Y2Pd3PtSi4 [P-4m2, No. 115] by r2SCAN -> main component Vzz of the EFG tensor at Y 2.10 ×10²¹ V/m², EFG asymmetry parameter η at the Y site 0.24